Simulation summary

At the PBEsol level, rhombohedral InGaO₃ (space group R3c, No. 161) shows an orientationally averaged electronic relative permittivity ε_r,∞ of 4.783 and a n_avg (long-wavelength limit, mean over directions) of 2.187.
According to PBE, cubic Cs₃KCl₄ (space group Pm3̄m, No. 221) has an orientationally averaged electronic relative permittivity ε_r,∞ of 2.347, a n_avg (long-wavelength limit, mean over directions) of 1.532 and a birefringence (n_e − n_o) of 0.000.
At the PBE level, tetragonal KNaPdH₄ (space group I4̄m2, No. 119) shows an orientationally averaged electronic relative permittivity ε_r,∞ of 3.145, a n_avg (long-wavelength limit, mean over directions) of 1.773 and a birefringence (n_e − n_o) of -0.047.
At the PBEsol level, In2Te5 (space group I4/m) (remark: doubtful) shows an orientationally averaged electronic relative permittivity ε_r,∞ of 16.25 and a n_avg (long-wavelength limit, mean over directions) of 4.031.
At the PBEsol level, orthorhombic CuGaPCl (space group I2₁2₁2₁, No. 24) (remark: doubtful) shows an orientationally averaged electronic relative permittivity ε_r,∞ of 9.279.
According to r2SCAN, trigonal Mg₂STe (space group P3m1, No. 156) has an orientationally averaged electronic relative permittivity ε_r,∞ of 4.486, a n_avg (long-wavelength limit, mean over directions) of 2.118 and a birefringence (n_e − n_o) of 0.017.
At the PBE level, tetragonal Rb₄SeS (space group P4/mmm, No. 123) shows an orientationally averaged electronic relative permittivity ε_r,∞ of 3.264 and a n_avg (long-wavelength limit, mean over directions) of 1.807.
According to PBE, rhombohedral Ga₂AlInO₆ (space group R3, No. 146) has an orientationally averaged electronic relative permittivity ε_r,∞ of 4.309, a n_avg (long-wavelength limit, mean over directions) of 2.076 and a birefringence (n_e − n_o) of -0.053.
According to PBE, tetragonal BaTiO3 (space group P4mm) has an orientationally averaged electronic relative permittivity ε_r,∞ of 5.825 and a n_avg (long-wavelength limit, mean over directions) of 2.413. In experiments on it, the electronic permittivity is 5.4 and the refractive index is 2.4 (average).
According to r2SCAN, monoclinic Ga₂Al₂P₃As (space group Cm, No. 8) has an orientationally averaged electronic relative permittivity ε_r,∞ of 8.675 and a n_avg (long-wavelength limit, mean over directions) of 2.945.
According to PBEsol, monoclinic CsRbBi₂F₈ (space group P2/m, No. 10) has an orientationally averaged electronic relative permittivity ε_r,∞ of 2.788.
According to PBE, tetragonal Al₄SbAs₂P (space group P4̄2m, No. 111) (remark: doubtful) has an orientationally averaged electronic relative permittivity ε_r,∞ of 10.17.